First-principles data

Mg5Ta3N8 in R-3m by r²SCAN => surface energy of the lowest termination of the easiest face 1.20 J/m², work function of the lowest termination of the easiest face 2.84 eV
MgRu₂Sc₃ in #123 by r²SCAN => surface energy of the lowest termination of the easiest face 0.83 J/m²
SSbSc₂ in #62 by r²SCAN => surface energy of the lowest termination of the easiest face 0.86 J/m², work function of the lowest termination of the easiest face 4.22 eV
PS₄Y₅ in #87 by r2SCAN+rVV10 => surface energy of the lowest termination of the easiest face 0.91 J/m², work function of the lowest termination of the easiest face 2.36 eV
HfIrZr₂ in #121 by r²SCAN => surface energy of the lowest termination of the easiest face 1.67 J/m²
hexagonal B₂Ti by r²SCAN => surface energy of the lowest termination of the easiest face 3.24 J/m², work function of the lowest termination of the easiest face 4.53 eV
Hf₂IrNZr in #63 by r²SCAN => surface energy of the lowest termination of the easiest face 1.92 J/m²
La₄Pd₃Sn in #25 by r2SCAN+rVV10 => surface energy of the lowest termination of the easiest face 0.97 J/m²
AsHf₂Te₂ in #166 by r2SCAN+rVV10 => surface energy of the lowest termination of the easiest face 0.18 J/m², work function of the lowest termination of the easiest face 4.88 eV
Fe3Co in P4/mmm by r²SCAN => surface energy of the lowest termination of the easiest face 2.63 J/m², work function of the lowest termination of the easiest face 4.86 eV
Al₅Fe₆Mn in #65 by r²SCAN => surface energy of the lowest termination of the easiest face 1.49 J/m², work function of the lowest termination of the easiest face 4.12 eV
IrTa₆W₅ in #71 by r2SCAN+rVV10 => surface energy of the lowest termination of the easiest face 3.14 J/m²
Al₇Cu₅Sr in #44 by r²SCAN => surface energy of the lowest termination of the easiest face 0.88 J/m², work function of the lowest termination of the easiest face 3.63 eV
AuHf₄Pd in #123 by r²SCAN => surface energy of the lowest termination of the easiest face 1.57 J/m², work function of the lowest termination of the easiest face 4.61 eV
Y5C in R-3m by r²SCAN => surface energy of the lowest termination of the easiest face 0.81 J/m², work function of the lowest termination of the easiest face 3.55 eV
CaIn5O8 in R-3m by r²SCAN => surface energy of the lowest termination of the easiest face 0.56 J/m²
Y2Cd3In3 in Pmmm by r²SCAN => surface energy of the lowest termination of the easiest face 0.80 J/m², work function of the lowest termination of the easiest face 3.68 eV
Ba₂Nb₅O₉ in #123 by r²SCAN => surface energy of the lowest termination of the easiest face 1.00 J/m²
MnFeSi2 in P21 by r²SCAN => surface energy of the lowest termination of the easiest face 1.85 J/m², work function of the lowest termination of the easiest face 4.44 eV
C₂RhSr₂ in #164 by r²SCAN => surface energy of the lowest termination of the easiest face 0.53 J/m², work function of the lowest termination of the easiest face 2.83 eV
La₂Ni₂Zn in #71 by r2SCAN+rVV10 => surface energy of the lowest termination of the easiest face 0.93 J/m², work function of the lowest termination of the easiest face 2.40 eV
LaSbZr in #139 by r²SCAN => surface energy of the lowest termination of the easiest face 0.64 J/m², work function of the lowest termination of the easiest face 2.23 eV
InLa₂Ni₂ in #127 by r2SCAN+rVV10 => surface energy of the lowest termination of the easiest face 0.84 J/m², work function of the lowest termination of the easiest face 2.88 eV
AsCuTe in #62 by r²SCAN => surface energy of the lowest termination of the easiest face 0.33 J/m²
Y3C5 in P4/mmm by r²SCAN => surface energy of the lowest termination of the easiest face 1.32 J/m²